Computed values

## hydroxylated α-cristobalite SiO2(101) (single silanols, 4.9 OH/nm²), band of the O-H stretch of weakly hydrogen-bonded OH bonded to Si (one mode per cell) at the reacting site before the step O-SiMe3* + MgCp2 → O-Mg(C5H5)* + Si(C5H5)Me3 (earlier: SiMe3(NMe2) binds at O-H and loses NMe2 as HNMe2), simulation cell of 1.6 nm²
r2SCAN+rVV10 results
bond length averaged over the stretching bonds: 0.964 angstrom
Cartesian spring constant between the bonded atoms along the internuclear axis: 48.9 eV/Å²
H···O hydrogen bond distance: 2.42 angstrom